DFT results

| crystal | symmetry | case | theory | remark | defect formation energy [eV] |
|---|---|---|---|---|---|
| Rh2Cd5 | Pbam | neutral Rh vacancy, 28-atom supercell, Rh-rich conditions | r2SCAN+SOC | doubtful: it includes the strain energy of another functional's geometry | 0.96 |